DFT results

With r2SCAN meta-GGA, we obtain for Ta₄VRu₃ (space group Pmmm) an elastic stiffness constant C11 of 386 GPa, an elastic stiffness constant C12 of 196 GPa, an elastic stiffness constant C13 of 180 GPa, an elastic stiffness constant C22 of 382 GPa, an elastic stiffness constant C23 of 205 GPa and an elastic stiffness constant C33 of 391 GPa.
Calculations on Ba₅Sn₂P₆ (space group Pbam) with r²SCAN+rVV10 yield a pressure coefficient of the band gap dE_g/dP of 4.2 meV/GPa, a theoretical dE_g/d ln V of -0.18 eV, a theoretical rate of change of the minimum vertical gap with the natural logarithm of volume of -0.18 eV and a modulus of hydrostatic compression of 42.8 GPa.